DFT results

| crystal | system | theory | remark | result |
|---|---|---|---|---|
| amorphous SiO2 with 1.4 free OH per nm² | etch step (*O)3Si(OH) + HF(g) + HF(g) → (*O)2SiF(OH) + *OH + HF(g) (HF breaking the Si-O back bond, with a second HF as the proton's relay), at the Si that starts bonded to O at 1.62, O at 1.63, O at 1.65 and O at 1.66 Å, whose 1.66 Å bond breaks, 1.45 nm² cell | HSE06-D3(BJ)//r2SCAN+rVV10 | one patch of a glass that a learned potential made; one site of one small amorphous model; the surface is metastable, as it has a lower form | calculated gap of the thin slab with its surface states (before the step) 6.89 eV; highest occupied level of the slab (before the step, relative to vacuum) -8.95 eV; lowest unoccupied level of the slab (before the step, relative to vacuum) -2.05 eV; calculated gap of the thin slab with its surface states (at the transition state) 6.90 eV; calculated gap of the thin slab with its surface states (after the step, with any gaseous product gone) 7.14 eV; highest occupied level of the slab (after the step, with any gaseous product gone, relative to vacuum) -8.70 eV |
| a-Si$_{3}$N$_{4}$ with coverages of 4.3 nm⁻² for F and 4.3 nm⁻² for NH | etch step (*N)3SiF + F2(g) → (*N)2SiF2 + *NF (F2 breaking the Si-N back bond), Si site with initial bond lengths Si-F 1.58 Å and Si-N 1.73, 1.77, 1.80 Å, breaking the 1.80 Å bond, 1.16 nm² cell | HSE06-D3(BJ)//r2SCAN+rVV10 | one patch of a glass that a learned potential made; one site of one small amorphous model; the surface is metastable, as it has a lower form | calculated gap of the thin slab with its surface states (before the step) 4.96 eV; highest occupied level of the slab (before the step, relative to vacuum) -6.93 eV; lowest unoccupied level of the slab (before the step, relative to vacuum) -1.96 eV |
| bare MgO(100) slab | etch step SF4(g) → F (on 1 Mg) + SF3 (on 2 Mg and 1 O) (SF4 breaking its S-F bond), lateral cell size: 1.41 nm² | HSE06-D3(BJ)//r2SCAN+rVV10 | - | calculated gap of the thin slab with its surface states (before the step) 4.87 eV; highest occupied level of the slab (before the step, relative to vacuum) -6.11 eV; lowest unoccupied level of the slab (before the step, relative to vacuum) -1.24 eV; calculated gap of the thin slab with its surface states (with the products adsorbed) 4.82 eV |
| (111)-oriented Si with 100% of its top-layer atoms carrying one CH$_{3}$ apiece | etch step (*Si)3Si(CH3) + H2O(g) + H2O(g) → (*Si)2Si(CH3)(OH) + *SiH + H2O(g) (H2O breaking the Si-Si back bond, with a second H2O as the proton's relay), lateral cell size: 1.15 nm² | HSE06-D3(BJ)//r2SCAN+rVV10 | its k-points omit Γ, so the gap may be too wide; the saddle covers only a later part of the step | calculated gap of the thin slab with its surface states (at the transition state) 1.82 eV |
| (2×1) Ge(100) with one hydrogen atom chemisorbed on each atom of the surface dimers | etch step (*Ge)2(*GeH)GeF + HCl(g) → (*Ge)2GeClF + *GeH2 (HCl breaking the Ge-Ge dimer bond), lateral cell size: 1.28 nm² | HSE06-D3(BJ)//r2SCAN+rVV10 | its k-points omit Γ, so the gap may be too wide | calculated gap of the thin slab with its surface states (before the step) 1.75 eV; highest occupied level of the slab (before the step, relative to vacuum) -5.40 eV; lowest unoccupied level of the slab (before the step, relative to vacuum) -3.65 eV; calculated gap of the thin slab with its surface states (at the transition state) 1.45 eV; calculated gap of the thin slab with its surface states (with the products adsorbed) 1.83 eV |
| bare α-Al2O3(0001) | reaction InMe3 → InMe2* + Me* (dissociative adsorption), 1.37 nm² cell | HSE06-D3(BJ)//r2SCAN+rVV10 | - | calculated gap of the thin slab with its surface states (before the step) 6.16 eV; highest occupied level of the slab (before the step, relative to vacuum) -7.44 eV; lowest unoccupied level of the slab (before the step, relative to vacuum) -1.28 eV |